DFT results

With r²SCAN, we obtain for Zr substituting for Al at the Σ5 (210)[001] symmetric tilt grain boundary in CsCl-type NiAl (one solute atom per 0.73 nm²) (remark: not checked against measurements) a segregation energy from a substitutional site in bulk NiAl (negative if bound) (most stable site) of -1.47 eV.